[SevenNet-0 (machine-learned potential)] Zr₂LaRbO₆ (Amm2, No. 38): ΔEf = -3.2 eV atom⁻¹
[LDA] TiSe₂, sheet, two layers, turned 180°, Se over a deeper Se: DOS within ~0.2 eV of EF = 0.324 states/eV per atom
[LDA] Bi₂Se₃, sheet: ΔEf = -0.3 eV atom⁻¹
[rev-vdW-DF2] PtSnSe₂S₂ (Cm, No. 8), 3 + 3 superlattice: mean bond length at the Se site for 3-fold coordination = 2.615 Å, mean bond length at the S site for 3-fold coordination = 2.521 Å
[PBE] MgCd2ZnTe4 (Cm): mean bond length at the Cd site for 4-fold coordination = 2.846 Å
[PBE] NbTaN₂ (P6̄m2, No. 187): computed bandgap energy = 0.0 eV
[GW (G0W0@PBE)] GaAlIn₂O₆ (R3, No. 146), 1 + 1 superlattice: computed bandgap energy = 3.4 eV
[PBE] A-type Sc₂O₃: hole eff. mass (directional harmonic avg.) = 0.813 m0
[LDA] GeBrI, sheet, two layers, parallel, I over Ge: bilayer binding energy = 0.141 J/m²
[PBEsol] W₄AlTi (Cmmm, No. 65), 1 + 1 superlattice: theoretical density = 14.46 g/cm^3, mean NN distance = 2.690 Å, lattice parameter a = 3.153 Å, lattice constant b = 4.487 Å, unit-cell parameter c = 13.15 Å, mean bond length at the Ti site for 8-fold coordination = 2.737 Å
[MACE-MPA-0 (machine-learned potential)] InCuAu₂ (Pmmm, No. 47): ΔEf = -0.1 eV atom⁻¹
[r2SCAN+D3(BJ)] BiSbS₃, sheet, two layers, parallel, S over Bi (remark: doubtful): ionization potential = 6.1 eV